DFT results

1. beta-Ga₂O₃ (C2/m), complex of a Li-on-Ga substitution and a Ca-on-Ga substitution (Li_Ga–Ca_Ga): r2SCAN binding energy (positive if they attract) (Ca_Ga(-1) + Li_Ga(+1) → Ca_Ga–Li_Ga(0)) 1.10 eV, binding energy (positive if they attract) (Ca_Ga(-1) + Li_Ga(0) → Ca_Ga–Li_Ga(-1)) 0.61 eV, binding energy (positive if they attract) (Ca_Ga(-1) + Li_Ga(-1) → Ca_Ga–Li_Ga(-2)) 0.07 eV, binding energy (positive if they attract) (Ca_Ga(-1) + Li_Ga(-2) → Ca_Ga–Li_Ga(-3)) -0.87 eV
2. C-type Tm₂O₃ (110) surface, terminated by TmO₂ over O, 2 Tm, O, TmO₂, Tm, 3 O, 2 Tm, 3 O, Tm, TmO₂, O, 2 Tm, O, TmO₂, Tm and 3 O, from the bulk band edges: r2SCAN (remark: 4f levels left out) ionization energy 5.48 eV
3. Cu2MoO5 (C2/m), (100) surface, ending in 2 O over Cu: r2SCAN empty surface states below conduction bottom 0.52 eV, tensile surface stress averaged over directions 1.8 N/m
4. rhombohedral Ba₃Lu₄O₉ (R32), O vacancy (V_O): HSE06 (remark: further charges may be stable; The perfect crystal gains by a distortion that a defect or a carrier set off in another calculation, so it is probably unstable at 0 K, and these numbers are for the undistorted form; From another starting structure this defect rearranged the whole cell, so a lower form exists, its energies are upper limits, and its levels may be wrong) transition level above valence band (+2/+1) 2.95 eV, transition level below conduction band (+2/+1) 1.75 eV, transition level above valence band (+1/0) 3.88 eV, transition level below conduction band (+1/0) 0.82 eV